Computed values

At the r2SCAN level, δ-TaN (space group Fm-3m) shows an a-axis lattice constant of 4.397 angstrom, a ρ of 15.24 g/cm³, a mean nearest-neighbour (NN) spacing of 2.198 angstrom, a minimum first-shell coordination distance d_min of N of 2.198 angstrom and a first-shell N bond distance (max.) of 2.198 angstrom. Measurements on it find a = 4.323 Å (cubic, combustion-synthesized powder) and a density of 15.6 g/cm³ (δ, fcc).